Calculated properties

| Crystal | Space group | System | Functional | Result |
|---|---|---|---|---|
| B2 AlCo | Pm$\bar{3}$m | $\mathrm{As_{Al}}$ defect, site fraction 1/16 | r2SCAN | density of states within about 0.4 eV of the Fermi level 0.393 states/eV per atom; spin polarisation near the Fermi level 53.33 %; net spin moment of the cell 4.675 μB; largest spin moment on one atom 0.416 μB |
| Zr-Ir-Ni-Al compound ZrIrNiAl | F$\bar{4}$3m | $\mathrm{Tl_{Al}}$ defect, site fraction 1/8 | PBEsol | density of states within about 0.4 eV of the Fermi level 0.667 states/eV per atom |